r²SCAN gives Co3Zn4 (I4/mmm) a real part ε1 of the complex permittivity for 633 nm light of -5.4 and an ε2 at 633 nm of 18.